Simulation summary

LiBaF3 [Pm-3m]
functional: r²SCAN+D3(BJ)
remark: doubtful: it includes the strain energy of another functional's geometry
enthalpy of formation: -3.8 eV atom⁻¹